Computed values

HSE predicts that the Fe-Co compound FeCo$_4$ [I4/m, #87] has a DOS within ~0.2 eV of E$_F$ of 0.366 states/eV per atom, an electron spin polarization in an energy window around E$_F$ of -41.34 % and a highest spin moment of any atom of 3.273 Bohr magnetons.
MS-PBEl predicts that Sc2GeTe [P63/mmc] has a DOS within ~0.2 eV of E$_F$ of 0.184 states/eV per atom.
r²SCAN gives the (110) surface of Hf4NiGe4 [C2/m] (13.8 Å film) a DOS within ~0.2 eV of E$_F$ of 0.570 states/eV per atom.
LDA gives the (100) surface of In2Sn [C2/m] (10.0 Å film) (remark: doubtful) a DOS within ~0.2 eV of E$_F$ of 0.460 states/eV per atom.
OFR2 gives a (0001) slab of Ru [R$\bar{3}$m, #166] (17.1 Å film) a DOS within ~0.2 eV of E$_F$ of 1.006 states/eV per atom.
HSEsol predicts that AuSn2Sb [R-3m] has a DOS within ~0.2 eV of E$_F$ of 0.353 states/eV per atom and a Fermi velocity averaged over the Fermi surface of 11.54 10⁵ m/s.
vdW-DF-C09 gives the (11-20) surface of PdNiAuIn2 [P3m1] (8.7 Å film) (remark: doubtful) a DOS within ~0.2 eV of E$_F$ of 0.540 states/eV per atom.
rVV10 predicts that a nanosheet of tantalum molybdenum selenide (TaMoSe$_4$) [Cm, #8] (2 layers) has a DOS within ~0.2 eV of E$_F$ of 0.262 states/eV per atom.
r²SCAN gives a (100) slab of Sr-Mg compound SrMg$_4$ [I4/m, #87] (10.8 Å film) (remark: doubtful: the cells may differ in a second way, such as a distortion that only some of them made, so their differences needn't come from the stated change) a DOS within ~0.2 eV of E$_F$ of 0.590 states/eV per atom.
HISS predicts that a (010) slab of iron palladium antimonide (FePdSb$_4$) [P2$_1$/c, #14] (9.5 Å film) (remark: doubtful: the cells may differ in a second way, such as a distortion that only some of them made, so their differences needn't come from the stated change) has a DOS within ~0.2 eV of E$_F$ of 0.303 states/eV per atom.
HSE predicts that the Ba-Ca-Zn compound Ba$_4$CaZn [P4/mmm, #123] has a DOS within ~0.2 eV of E$_F$ of 1.082 states/eV per atom.
HSE predicts that gold germanide (Au$_8$Ge) [I4/mmm, #139] (remark: doubtful) has a DOS within ~0.2 eV of E$_F$ of 0.239 states/eV per atom.
HSE predicts that a (110) slab of Sc-Zr-In compound ScZr$_4$In$_5$ [P4/mmm, #123] (8.8 Å film) has a DOS within ~0.2 eV of E$_F$ of 0.778 states/eV per atom.
MGGAC gives the (110) surface of TiTe [Pnma] (9.7 Å film) a DOS within ~0.2 eV of E$_F$ of 0.792 states/eV per atom.
r²SCAN gives a (100) slab of Ti-Nb-Mo compound Ti$_2$Nb$_5$Mo [I4/mmm, #139] (6.8 Å film) a DOS within ~0.2 eV of E$_F$ of 1.228 states/eV per atom.
r²SCAN gives the (10-10) surface of Mg3Y3CuZn2 [P-62m] (19.2 Å film) a DOS within ~0.2 eV of E$_F$ of 0.905 states/eV per atom.